{"compound": "bare (0001)-oriented cobalt surface", "system": "surface Co atom (bonded to 9 Co, and to C of the adsorbate; 0.1 Å above the adsorbate-free surface's top heavy atom; one of 3 alike) beside reacted AlMe2Cl (split into CH3Al (on Co), CH3 (on Co) and Cl (on Co)), surface coverage 1.19 nm⁻²", "method": "RPBE ΔSCF on r2SCAN+rVV10 geometries", "remark": "its lab check passed, but had no case like this; other products may be lower; about the mean of a spin-split line", "Co 2p3/2 relative binding energy (substrate line set to zero) [eV]": -0.12}
{"compound": "(111)-oriented CoSi2 with a bare surface ending in the atomic planes Si, Co, Si", "system": "surface Co atom (bonded to 7 Si, and to Cl of the adsorbate; 0.5 Å below the adsorbate-free surface's top heavy atom) beside reacted ZrCl4 (split into Cl3Zr (on Co and Si) and Cl (on Co and Si)), surface coverage 0.91 nm⁻²", "method": "r2SCAN ΔSCF on r2SCAN+rVV10 geometries", "remark": "its lab check passed, but had no case like this; other products may be lower", "Co 2p3/2 relative binding energy (substrate line set to zero) [eV]": -0.27, "initial-state term of ΔE_B(Co 2p3/2) relative to the substrate line [eV]": -0.09, "final-state contribution to the Co 2p3/2 core-level shift relative to the substrate peak [eV]": -0.18}